First-principles data

With LDA, we obtain for Pb2H2O2ClBr (P3m1) an average volume per atom of 18.1 Å³/atom.

With PBE0-1/3, we obtain for LiNbO2 (P63/mmc) a computed band gap E_g of 3.65 eV.

With EAM (force field), we obtain for Ti2Cu3Ag3 (P21/m) (2 + 2 superlattice) an incompressibility of 114 GPa.

Calculations on CaMgSbH (P-6m2) with CAM-B3LYP yield a computed band gap E_g of 4.18 eV.

With DD-r2SCANH, we obtain for PNBrCl (Cm) (1/1 superlattice) a computed band gap E_g of 7.07 eV.

With PBEsol, we obtain for Sc2MnFeCoAl (P21/m) (1/1 superlattice) a formation energy of -0.33 eV atom⁻¹.

Calculations on Zr3Ta3Ir2 (R32) with r2SCAN yield an average volume per atom of 18.3 Å³/atom.

Calculations on WRh2Ni (Amm2) with PBEsol yield a formation energy of -0.22 eV atom⁻¹.

With PBEsol, we obtain for HfMn4Zn (F-43m) a formation energy of -0.10 eV atom⁻¹.

Calculations on BaMgPH (P3m1) with PBEsol yield an electron band mass of 0.30 m0.

With HSE06, we obtain for Na2ZnFeF6 (Amm2) (2 + 2 superlattice) a computed band gap E_g of 2.94 eV.

With PBEsol, we obtain for NaCl-type LaN a computed band gap E_g of 0.00 eV.

Calculations on Mg2La3Sn (Cmmm) with PBEsol yield a formation energy of -0.35 eV atom⁻¹.

Calculations on CuSF (C2/m) with SCAN+rVV10 (remark: doubtful: it includes the strain energy of another functional's geometry) yield a formation energy of -0.83 eV atom⁻¹.

With MACE-MPA-0 (machine-learned potential), we obtain for CrFeGe2 (Fm-3m) an average volume per atom of 12.9 Å³/atom.

With r2SCAN, we obtain for ordered Mo0.5W0.5CrNi (Imm2) (1/1 superlattice) an average distance between Mo and its 16 nearest neighbours of 2.800 angstrom.

With BEEF-vdW, we obtain for Ta3Au (P4/mmm) an electronic density of states near the Fermi level (within about 0.4 eV) of 0.908 states/eV per atom.

With PBEsol, we obtain for Fe6AlCd (Pm-3) (1/1 superlattice) an electronic density of states near the Fermi level (within about 0.4 eV) of 0.825 states/eV per atom, a spin polarization ratio near the Fermi energy of -22.30 %, a highest spin moment of any atom of 2.253 Bohr magnetons, a MCA energy (positive for easy-axis anisotropy) of 0.000 meV atom⁻¹, a magneto-crystalline anisotropy energy (MAE) per volume (positive values favour an easy axis) of 0.000 MJ/m³ and a M_orb for the most magnetic atomic species of 0.056 Bohr magnetons.

With r2SCAN, we obtain for HfGeO4 (I41/a) a lowest photon energy hν with α ≥ 10 μm⁻¹ of 5.371 eV, a 589 nm reflectivity of 12.44 %, a refractive index at 589 nm of 2.090, an imaginary part of the refractive index at 589 nm of 0.000, a refractive index at 193 nm of 2.636 and an imaginary part of the refractive index at 193 nm of 0.413.

With r2SCAN, we obtain for ordered HfTe0.5Se0.5 (Pmc21) a crystallographic density D_x of 10.59 g cm⁻³, a mean nearest-neighbour distance of 2.777 angstrom, a lattice constant a of 3.603 angstrom, a lattice parameter b of 6.753 angstrom, a cell length c of 7.265 angstrom and an average distance between Hf and its 8 nearest neighbours of 2.929 angstrom.

With SG4, we obtain for ScInSe2 (R3m) an electronic density of states near the Fermi level (within about 0.4 eV) of 0.149 states/eV per atom.

With PBEsol, we obtain for ordered Ta0.25Nb0.75Ni (I4mm) an electronic density of states near the Fermi level (within about 0.4 eV) of 0.676 states/eV per atom.

With LDA, we obtain for Ag4PtAu (P-3m1) (2/2 superlattice) a computed band gap E_g of 0.00 eV.

With vdW-DF3-opt2, we obtain for CsAuHgSe2 (Cmme) a computed band gap E_g of 1.10 eV.